formula & system & functional & remark & log10 of the ratio of the uptake rate on W(110) to that on Si$_3$N$_4$ at 150 °C \\
\hline
bare W(110) surface versus an amorphous Si$_3$N$_4$ surface with 4.3 NH$_2$ per nm² and 4.3 NH per nm² & initial uptake of HfCl4 after the inhibitor butyl(dimethylamino)dimethylsilane (100 Pa; a full layer wherever it stays), at 10 Pa precursor & transition-state theory on r²SCAN+rVV10 (no better than guessing on published processes) & this method missed its lab check on sticking probabilities; first steps on ideal surfaces, not a film's selectivity; one patch of a glass that a learned potential made; the slab has a lower form; this approach missed its lab check on selectivity; uptake on Si3N4 may be too high; uptake on W(110) is rough & 0.0 \\